First-principles data

Calculations on the Nb-Pt compound Nb8Pt (space group I4/mmm, tetragonal) with DFT (r2SCAN) yield a lattice parameter a of 9.724 Å, a unit-cell parameter c of 3.360 Å, a crystal density of 9.807 g/cm3, a mean nearest-neighbour distance of 2.829 Å and a shortest interatomic distance of 2.827 Å. With DFT (r2SCAN), we obtain for the gold silver germanide Au6Ag2Ge (space group Cmmm, orthorhombic) a lattice parameter a of 7.993 Å, a b lattice parameter of 14.19 Å and a unit-cell parameter c of 2.841 Å. Calculations on the Hf-Pd-Sn compound HfPdSn (space group P63mc, hexagonal) with DFT (r2SCAN) yield a lattice parameter a of 4.479 Å and a unit-cell parameter c of 6.896 Å. Calculations on a Zn-for-Co substitution (Zn_{Co}) (next to 4 Co and 8 Ni) in Co-Ni compound Co3Ni4 (space group I4/mmm, tetragonal) (6.67% Zn doping) with DFT (r2SCAN) yield a lattice parameter a of 2.471 Å, a unit-cell parameter c of 24.45 Å, a ⟨d_NN⟩ (dopant site, 12-fold coordination) of 2.504 Å and a ΔV_atom/V_atom of 0.600 %.